Computed values

Task: estimate the HISS result for a monoclinic AgInZrTe₃(010) slab [P2₁/m] (6.1 Å slab) (remark: doubtful: it includes the strain energy of another functional's geometry).
Answer: specific surface energy 0.43 J/m^2

Task: estimate the HSE06 result for a monoclinic Cd₅HgTe₆(100) slab [C2] (20.7 Å slab).
Answer: specific surface energy 0.25 J/m^2

Q: What does SevenNet-l3i5 (machine-learned potential) give for a cubic AlY(110) slab [Pm-3m] (15.1 Å slab)?
A: The specific surface energy is 0.86 J/m^2.

Task: estimate the LDA result for the (10-10) surface of Y6Ga2Al [P-62m] (13.5 Å film) (remark: doubtful: it includes the strain energy of another functional's geometry).
Answer: specific surface energy 1.08 J/m^2

Q: What does HSE06 give for a hexagonal Ti₄SbN₂S(11-20) slab [P-6m2] (7.9 Å slab) (remark: doubtful: it includes the strain energy of another functional's geometry)?
A: The specific surface energy is 1.55 J/m^2.

Task: estimate the PBEsol result for a rhombohedral Co₄ZnGa₃(11-20) slab [R-3m] (6.0 Å slab).
Answer: specific surface energy 2.00 J/m^2

Task: estimate the BEEF-vdW result for the (10-10) surface of Ni2Zn2Ge [P-3m1] (3.4 Å film) (remark: doubtful: it includes the strain energy of another functional's geometry).
Answer: specific surface energy 1.41 J/m^2

Task: estimate the PBEsol result for a tetragonal BaZrN₂(100) slab [P4/nmm] (6.2 Å slab).
Answer: specific surface energy 1.15 J/m^2